Computed values

Compound, Space group, Functional, Result
TlGaS2, I4/mcm, HSE, electronic density of states near the Fermi level (within about 0.2 eV) 0.055 states/eV per atom
Nb₂MnVPt₄, Cmmm, HSE, total magnetic moment per atom 0.56 μ_B/atom
TaNi₅, F4̄3m, r²SCAN+rVV10, formation energy per atom -0.21 eV per atom
ZrTa₂CN₂, I4mm, r²SCAN, ρλ figure of merit for c-axis transport 78.42 10⁻¹⁶ Ω m²